DFT results

Within HSE06//r²SCAN+rVV10, a single N adatom on monolayer 1T-SnS2 (remark: the same calculation in r2SCAN+rVV10 missed its lab check on barriers; the adatom is metastable, as it's lower once it enters or rearranges the surface; it may sink or react before it hops) is found to have an E_a for hopping along the fast-diffusion direction of 1.171 eV.
Ta/NiAl(110) (single adatom, bare surface) was studied in RPBE (remark: the same calculation in r2SCAN+rVV10 missed its lab check on barriers), where its E_a for hopping along the fast-diffusion direction equals 0.733 eV and its second-lowest directional hopping barrier for surface diffusion equals 0.926 eV.
a single W adatom on the Cu(111) surface whose outermost layer is one-quarter Al was studied in RPBE (remark: not checked against measurements; functionals disagree on its spin; the added element's arrangement is assumed), where its E_a for hopping along the fast-diffusion direction equals 0.115 eV and its exchange-mechanism migration barrier of the adatom at the surface equals 0.585 eV.
Within PBEsol, a single Zr adatom on monolayer WS2 (remark: the same calculation in r2SCAN+rVV10 missed its lab check on barriers; a closer site of lower spin may have been missed; the adatom is metastable, as it's lower once it enters or rearranges the surface) is found to have an E_a for hopping along the fast-diffusion direction of 0.698 eV.
Within r²SCAN+rVV10, a single Co adatom on the Ru(0001) surface whose outermost layer is one-quarter Cr (remark: not checked against measurements; the added element's arrangement is assumed) is found to have an E_a for hopping along the fast-diffusion direction of 0.468 eV.
Within rev-vdW-DF2, a single platinum adatom on bare WC(0001) ending in W (remark: the same calculation in r2SCAN+rVV10 missed its lab check on barriers) is found to have an E_a for hopping along the fast-diffusion direction of 0.646 eV.
a single Na adatom on W(110) was studied in RPBE (remark: the same calculation in r2SCAN+rVV10 missed its lab check on barriers), where its E_a for hopping along the fast-diffusion direction equals 0.047 eV.
Within PBEsol, a single Sn adatom on a WSe2 monolayer (remark: the same calculation in r2SCAN+rVV10 missed its lab check on barriers) is found to have an E_a for hopping along the fast-diffusion direction of 0.216 eV.
Within rev-vdW-DF2, a single Ir adatom on monolayer MoS2 (remark: the same calculation in r2SCAN+rVV10 missed its lab check on barriers) is found to have an E_a for hopping along the fast-diffusion direction of 1.058 eV.
Within PBEsol, a single Cu adatom on the Al(111) surface whose outermost layer is one-quarter Sn (remark: not checked against measurements; the adatom is metastable, as it's lower once it enters or rearranges the surface; the added element's arrangement is assumed) is found to have an E_a for hopping along the fast-diffusion direction of 0.611 eV and an exchange-mechanism migration barrier of the adatom at the surface of 0.407 eV.
Within rev-vdW-DF2, an isolated Bi adatom on monolayer-H-covered diamond(111), one H bonded to each top C atom (remark: the same calculation in r2SCAN+rVV10 missed its lab check on barriers; a barrier under about 0.01 eV isn't resolved) is found to have an E_a for hopping along the fast-diffusion direction of 0.000 eV.
an individual H atom on the (100) surface of Fe was studied in RPBE (remark: the same calculation in r2SCAN+rVV10 missed its lab check on barriers), where its E_a for hopping along the fast-diffusion direction equals 0.079 eV.
a single Os adatom on a MoSe2 monolayer was studied in rev-vdW-DF2 (remark: the same calculation in r2SCAN+rVV10 missed its lab check on barriers; the adatom is metastable, as it's lower once it enters or rearranges the surface; assumes that the spin changes freely along the path), where its E_a for hopping along the fast-diffusion direction equals 1.477 eV.
a single Rh adatom on one layer of pseudomorphic Co on Rh(111) was studied in PBEsol (remark: not checked against measurements; a lower site may have been missed; it's partly embedded in the top layer; the added element's arrangement is assumed), where its E_a for hopping along the fast-diffusion direction equals 0.267 eV and its exchange-mechanism migration barrier of the adatom at the surface equals 0.618 eV.
a single Zn adatom on monolayer 1T-HfS2 was studied in rev-vdW-DF2 (remark: the same calculation in r2SCAN+rVV10 missed its lab check on barriers), where its E_a for hopping along the fast-diffusion direction equals 0.029 eV.
Within r²SCAN+rVV10, a single Zr adatom on monolayer MoTe2 (remark: this method missed its lab check on barriers) is found to have an E_a for hopping along the fast-diffusion direction of 0.435 eV.
an individual P atom on the (100) surface of Au was studied in PBEsol (remark: the same calculation in r2SCAN+rVV10 missed its lab check on barriers), where its E_a for hopping along the fast-diffusion direction equals 1.043 eV.